Calculated properties

- tetragonal Sn (I4_1/amd), white-tin-type structure, in shear on (010) along [001], other stresses relaxed: r²SCAN volume change (at 1.4% shear strain) 0.0 %, volume change (at 3.5% shear strain) 0.1 %, volume change (at 5.2% shear strain) 0.1 %, volume change (at 6.1% shear strain) 0.2 %, volume change (at 7% shear strain) 0.2 %, volume change (at 7.4% shear strain) 0.3 %
- InP (F-43m), ordered alloy with S on 1 of 8 P sites, neutral In8P7S cell of symmetry F-43m, in tension along [111], other stresses relaxed: r²SCAN volume change (at 13.8% tensile strain) 7.7 %, volume change (at 14.4% tensile strain) 8.2 %, volume change (at 14.7% tensile strain) 8.5 %, volume change (at 15% tensile strain) 8.9 %
- cubic CdS (F-43m), in tension along [110], other stresses relaxed: r²SCAN volume change (at 15% tensile strain) -0.4 %, volume change (at 17.5% tensile strain) -1.9 %, volume change (at 20% tensile strain) -3.9 %, volume change (at 22.5% tensile strain) -7.2 %
- NaCl (Fm-3m), in shear on (001) along [110], other stresses relaxed: r²SCAN volume change (at 21% shear strain) -0.3 %, volume change (at 24.5% shear strain) -0.3 %, volume change (at 28% shear strain) -0.3 %, volume change (at 31.5% shear strain) -0.3 %, volume change (at 35% shear strain) -0.2 %
- rhombohedral GeTe (R3m), polar rhombohedral structure, in shear on (11-20) along [-1101], other stresses relaxed: r²SCAN (remark: the structure may change to another form before the highest stress) volume change (at 5.7% shear strain) 1.3 %, volume change (at 6.1% shear strain) 1.4 %, volume change (at 7% shear strain) 1.9 %, volume change (at 8.8% shear strain) 2.9 %, volume change (at 10.5% shear strain) 4.1 %, volume change (at 11.3% shear strain) 4.6 %
- hexagonal SiC (P6_3mc), 6H polytype, in tension along [0001], other stresses relaxed: r²SCAN volume change (at 15% tensile strain) 14.1 %, volume change (at 15.7% tensile strain) 14.8 %, volume change (at 16.2% tensile strain) 15.3 %, volume change (at 16.9% tensile strain) 16.0 %, volume change (at 17.5% tensile strain) 16.7 %
- AlN (P6_3mc), ordered alloy with Y on 1 of 4 Al sites, wurtzite structure, neutral Al3YN4 cell of symmetry P3m1, Y fills whole (0001) planes, in tension along [0001], other stresses relaxed: r²SCAN (remark: the cell distorts with no load, and only one orientation of that was followed; a plane has slipped, so the cell is no longer wurtzite) volume change (at 1% tensile strain) 0.6 %, volume change (at 2.5% tensile strain) 1.6 %, volume change (at 5% tensile strain) 3.4 %, volume change (at 7.5% tensile strain) 5.2 %, volume change (at 10% tensile strain) 7.4 %, volume change (at 12.5% tensile strain) 9.6 %
- BAs (F-43m), in biaxial tension in (100), equal strains in the plane, free along its normal: r²SCAN volume change (at 24% biaxial strain) 28.3 %, volume change (at 26% biaxial strain) 28.3 %, volume change (at 28% biaxial strain) 25.6 %
- hexagonal InN (P6_3mc), wurtzite structure, in shear on (10-10) along [-12-10], other stresses relaxed: r²SCAN volume change (at 21% shear strain) -2.3 %, volume change (at 24.5% shear strain) -3.4 %, volume change (at 26.2% shear strain) -3.9 %, volume change (at 28% shear strain) -4.6 %
- tetragonal MgF2 (P4_2/mnm), rutile-type structure, in shear on (001) along [010], other stresses relaxed: r²SCAN volume change (at 21% shear strain) -1.0 %, volume change (at 24.5% shear strain) -1.6 %, volume change (at 28% shear strain) -2.2 %, volume change (at 31.5% shear strain) -3.0 %, volume change (at 33.2% shear strain) -3.7 %, volume change (at 35% shear strain) -4.7 %
- GaAs (F-43m), ordered alloy with B on 1 of 8 Ga sites, neutral Ga7BAs8 cell of symmetry F-43m, in tension along [111], other stresses relaxed: r²SCAN (remark: the structure may change to another form before the highest stress) volume change (at 22.5% tensile strain) 18.9 %